First-principles data

Formula; Space group; Theory; Result
Mg₂Sn₂AsP₃; C2; GW (G0W0 from r2SCAN); "computed min. direct gap 2.11 eV; QP renormalization factor Z_VBM 0.75; quasi-particle pole strength at the conduction band bottom 0.78; bandgap calculated with spin–orbit coupling (SOC) 2.09 eV; computed smallest direct gap including spin–orbit coupling (SOC) 2.09 eV"
SrY₂TiN₄; Cmcm; HSE06; "computed min. direct gap 2.72 eV; bandgap calculated with spin–orbit coupling (SOC) 2.31 eV"
Ca3Sn2O7; Cmcm; HSE06; "computed min. direct gap 4.23 eV; bandgap calculated with spin–orbit coupling (SOC) 4.24 eV; computed smallest direct gap including spin–orbit coupling (SOC) 4.24 eV"
C₆H₃N₃O₉; P2₁; HSE06; "computed min. direct gap 3.38 eV; bandgap calculated with spin–orbit coupling (SOC) 3.32 eV"
Rb₃Sc₃ZrSe₈; R3̄m; HSE06; "computed min. direct gap 1.85 eV; bandgap calculated with spin–orbit coupling (SOC) 1.69 eV; computed smallest direct gap including spin–orbit coupling (SOC) 1.69 eV"
Sr₂Mn₂O₅; Cmmm; r2SCAN+U; computed min. direct gap 1.27 eV
K₂PO₄; P2₁/c; HSE06; "computed min. direct gap 5.94 eV; bandgap calculated with spin–orbit coupling (SOC) 5.86 eV"
MgFeTi₄O₁₀; Amm2; HSE06; computed min. direct gap 1.98 eV
AsCl11; P-1; HSE06; "computed min. direct gap 2.54 eV; bandgap calculated with spin–orbit coupling (SOC) 2.46 eV"
RbNaFeBr4; P21; HSE06; computed min. direct gap 3.65 eV
SbH₃SO₄F₆; P1̄; HSE06; "computed min. direct gap 6.82 eV; bandgap calculated with spin–orbit coupling (SOC) 6.78 eV; computed smallest direct gap including spin–orbit coupling (SOC) 6.82 eV"
Fr2Ga2As2O7; Imm2; HSE06; "computed min. direct gap 4.88 eV; bandgap calculated with spin–orbit coupling (SOC) 4.81 eV; computed smallest direct gap including spin–orbit coupling (SOC) 4.86 eV"